Simulation summary

KNaTeCl6 (P312) was studied in r2SCAN, where its highest zone-center phonon frequency of the computed cell equals 277.9 cm^-1.

Within r2SCAN+rVV10, CoSF (P3m1) is found to have a lowest ω_opt(Γ) (< 0 if imaginary) of 251.3 cm^-1.